Computed values

With r2SCAN+rVV10, we obtain for Rb2Te5 (C2/m) an electron effective mass m* of 0.22 m_0.
Calculations on CsCoRhSe3 (P21/m) with r2SCAN+rVV10 yield an electron effective mass m* of 4.10 m_0.
With r²SCAN, we obtain for Ag2InF5 (Cmcm) an electron effective mass m* of 0.53 m_0.
Calculations on Ag2NpI6 (R3) with r2SCAN+rVV10 yield an electron effective mass m* of 11.00 m_0.
Calculations on CaSe4Br6 (P-1) with r2SCAN+rVV10 yield an electron effective mass m* of 1.30 m_0.
Calculations on NaTiBr4 (P2/m) with r2SCAN+U+rVV10 yield an electron effective mass m* of 15.00 m_0.
Calculations on Cs2CuHgCl6 (I4/mmm) with r2SCAN+rVV10 yield an electron effective mass m* of 3.60 m_0.
With r²SCAN, we obtain for BaBiO(AsO4) (P-1) an electron effective mass m* of 0.94 m_0.
With r2SCAN+rVV10, we obtain for Mg3Se2S (Cc) an electron effective mass m* of 0.24 m_0.
Calculations on GdRhBr6 (C2) with r2SCAN+rVV10 yield an electron effective mass m* of 2.10 m_0.
Calculations on Tl2Ag2PuSe4 (C2/m) with r2SCAN+rVV10 yield an electron effective mass m* of 5.10 m_0.
Calculations on Ni3Mn3Te2O16 (Cm) with r2SCAN+U yield an electron effective mass m* of 2.70 m_0.